First-principles data

DFT (r2SCAN) gives the (111) PtBiCa2O6 surface in P2_1/c, No. 14 (top layer O, then 3 O, O and Ca) a surface energy of 1.0 J/m².

DFT (r2SCAN) gives a dilute Rh solute in 211 MAX phase vanadium aluminium carbide (remark: it replaces Al; with a chemical potential of -0.67 eV for the replaced atom) a heat of solution from its element of -0.50 eV.

hybrid DFT (HSE06) predicts that the (10-11) AlGeP surface in P3m1, No. 156 (top layer Al, then P, from the bulk band edges) has an electron affinity of 4.5 eV.

r2SCAN+rVV10 predicts that the (001) surface of C9H11Cd2NO13 in P-1 (ending in H over 2 H (out of H2O), half a plane of H, O (out of H2O), O, HO and Cd) has an outer atoms move out from slab middle (H) of -0.29 Å.

DFT (r2SCAN) predicts that a neutral missing P atom (v(P)) in Cu2BaP4 in Fddd, No. 70 (P-rich conditions) has a unrelaxed formation energy of 1.95 eV and a change of net moment of 0.0 μB.

DFT (r2SCAN) gives the (010) GaLaOS2 surface in Pbcm, No. 57 (top layer S, then La) a tensile surface stress averaged over directions of 1.1 N/m.

DFT (r2SCAN) predicts that the (100) Ni7Si8 surface in P2/m, No. 10 (top layer a half-occupied layer of Ni, then Ni and Si) has a work function of 4.7 eV.

r2SCAN+rVV10 with HSE06 band edges gives a substitutional Al impurity at the Ge site (Al(Ge)) in ordered CdGe0.5Si0.5As2 in I-4, No. 82 a transition level above valence band (0/-1) of 0.02 eV and a transition level below conduction band (0/-1) of 0.99 eV.